First-principles data

crystal, symmetry, case, functional, copper uptake in atoms per formula unit
Ba4O(O2)3, "P4mm, #99", element: Cu, the filling of voids (r2SCAN), 2